Computed values

1. Si: the Si(001) surface with 1 Ge and 2 Si added, structure 079a50: r2SCAN energy from the start -1.32 eV